First-principles data

Ta2NiPd3Au2 [C222] was studied in r2SCAN, where its average distance from Ni to its 12 nearest neighbors equals 2.780 angstrom.